First-principles data

tetragonal YMnPt6 in P4/mmm, no. 123, Pd at the Pt position (next to 8 Pt and 4 Y), 1 in every 24 substituted by r²SCAN -> density of states within about 0.4 eV of the Fermi level 0.692 states/eV per atom, spin polarisation near the Fermi level 5.85 %, net spin moment of the cell 18.59 μB, largest spin moment on one atom 4.209 μB
TiTaN in P3m1 by HSE12s+SOC -> density of states within about 0.4 eV of the Fermi level 0.196 states/eV per atom
tetragonal RuCuZn2 in P4/mmm, no. 123 by vdW-DF-cx -> density of states within about 0.4 eV of the Fermi level 0.401 states/eV per atom
orthorhombic WIr2Rh in Amm2, no. 38, Co at the Ir position (site 2 of 3), 1 in every 16 substituted by r2SCAN+SOC -> density of states within about 0.4 eV of the Fermi level 0.618 states/eV per atom
Rh2Cu2Zn3 in R-3m by optPBE-vdW -> density of states within about 0.4 eV of the Fermi level 0.484 states/eV per atom
ZnInSn in F-43m, Ga substituting for Zn, 1 in 8 by HSE -> density of states within about 0.4 eV of the Fermi level 0.413 states/eV per atom
β-W-type Nb3In by optB86b-vdW -> density of states within about 0.4 eV of the Fermi level 1.335 states/eV per atom
monoclinic Ga2S2Te in C2/m, no. 12 by rev-vdW-DF2 -> density of states within about 0.4 eV of the Fermi level 0.271 states/eV per atom
C54-TiSi2, Sn at the Ti position, 1 in every 12 substituted by r2SCAN-L -> density of states within about 0.4 eV of the Fermi level 0.383 states/eV per atom
trigonal Ta2Sn2S7Se in P3m1, no. 156 by HSE06+D3(BJ) -> density of states within about 0.4 eV of the Fermi level 0.219 states/eV per atom
rhombohedral NbW3Al2N6 in R3, no. 146, C at the N position (site 3 of 4), dopant: C, 16.7% by MGGAC -> density of states within about 0.4 eV of the Fermi level 0.321 states/eV per atom
tetragonal Mn2FeCoN4 in I-4, no. 82 by LDA -> density of states within about 0.4 eV of the Fermi level 0.825 states/eV per atom
monoclinic HfSeTe in Cm, no. 8, I at the Te position (site 4 of 5), 1 in every 10 substituted by r2SCAN+D3(BJ) -> density of states within about 0.4 eV of the Fermi level 0.249 states/eV per atom
trigonal Ti3Ta4VC4 in P3m1, no. 156, Hf at the Ti position (site 1 of 3), 1 in every 12 substituted by OFR2 -> density of states within about 0.4 eV of the Fermi level 0.618 states/eV per atom
tetragonal Rh2AgSi in P4/mmm, no. 123 by r2SCAN+D3(BJ) -> density of states within about 0.4 eV of the Fermi level 0.440 states/eV per atom
PtCuZn3 in C2/c by HSE -> density of states within about 0.4 eV of the Fermi level 0.238 states/eV per atom